{"compound": "CaY2Ru", "system": "(110) film, about 10 Å thick (on the ordered crystal's own axes)", "method": "HSE06 hybrid DFT", "vacuum work function [eV]": 3.1}
{"compound": "F4 O2 Rb2 Te1(110) slab", "space_group": "C2/m", "system": "10.4 Å thick film", "method": "HISS", "calculated band gap [eV]": 6.3}
{"compound": "Ca2 Ga4 In1 Zn3", "space_group": "C222", "system": "point defect Na_Ca, on 1 of 6 sublattice sites", "method": "HSE06 hybrid DFT", "DOS near E_F (about ±0.4 eV) [states/eV per atom]": 0.271}
{"compound": "BaGeAs", "space_group": "P-6m2", "system": "(11-20) surface, 9.2 Å film", "method": "optB88-vdW", "remark": "doubtful: it includes the strain energy of another functional's geometry", "γ_surf [J m-2]": 0.5}
{"compound": "Au1 In2 Ni2", "space_group": "P4/mbm", "system": "point defect Pb_In, on 1 of 12 sublattice sites", "method": "r2SCAN+rVV10", "substitutional energy [eV]": 0.7}
{"compound": "Y1 Zn3(001) slab", "space_group": "Pnma", "system": "5.0 Å thick film", "method": "DFT (PBEsol)", "γ_surf [J m-2]": 1.4}
{"compound": "Al5 Ba1 Pd2(010) slab", "space_group": "Immm", "system": "7.3 Å thick film", "method": "BEEF-vdW", "DOS near E_F (about ±0.2 eV) [states/eV per atom]": 0.653}
{"compound": "MnPO4", "space_group": "Pnma", "method": "r2SCAN meta-GGA", "remark": "not the ground state", "unit cell dimension a [Å]": 9.687, "b lattice parameter [Å]": 5.942, "unit-cell parameter c [Å]": 4.814}
{"compound": "Co4 Ni1(001) slab", "space_group": "C2/m", "system": "10.5 Å thick film", "method": "DFT (PBEsol)", "mean NN distance [Å]": 2.400, "z_max − z_min of the slab's atomic positions [Å]": 9.227, "smallest interatomic separation [Å]": 2.379}
{"compound": "ZrS2 (zirconium disulfide)", "system": "nanosheet", "method": "optB86b-vdW", "electron affinity [eV]": 5.4}
{"compound": "Ga2 Nb1 V2", "space_group": "P4/mbm", "method": "PET-MAD-S 1.6 (machine-learned potential)", "E_form [eV per atom]": -0.3}
{"compound": "Cr1 Fe1 W1", "space_group": "Imma", "system": "point defect Nb_W, on 1 of 12 sublattice sites", "method": "r2SCAN meta-GGA", "unit cell dimension a [Å]": 4.630, "b lattice parameter [Å]": 4.856, "unit-cell parameter c [Å]": 6.599, "mean distance between the dopant and its 16 nearest neighbours [Å]": 2.814, "lattice volume change on a per-atom basis [%]": 0.524}
{"compound": "Ag1 C1 N1 O1", "space_group": "P21/m", "method": "DFT-LDA", "calculated widest band gap in the vicinity of the Fermi level [eV]": 3.021, "calculated energy separation between the highest filled and lowest empty states [eV]": 3.021}
{"compound": "fluorite-type PtSn2", "space_group": "Fm-3m", "system": "point defect Co_Sn, on 1 of 16 sublattice sites", "method": "DFT (PBEsol)", "DOS near E_F (about ±0.4 eV) [states/eV per atom]": 0.464, "spin polarization P close to the Fermi level [%]": -24.05, "net spin magnetisation per cell [Bohr magnetons]": 1.997, "largest on-site spin moment [Bohr magnetons]": 1.822}
{"compound": "Hf1 Mg1 O6 V2", "space_group": "R3", "method": "r2SCAN meta-GGA", "unit cell dimension a [Å]": 5.157, "unit-cell parameter c [Å]": 13.94}
{"compound": "Fe2 Pd5", "space_group": "P-1", "system": "point defect Mn_Fe, on 1 of 8 sublattice sites", "method": "DFT-LDA", "DOS near E_F (about ±0.4 eV) [states/eV per atom]": 0.850, "spin polarization P close to the Fermi level [%]": -51.35, "net spin magnetisation per cell [Bohr magnetons]": 32.46, "largest on-site spin moment [Bohr magnetons]": 3.736}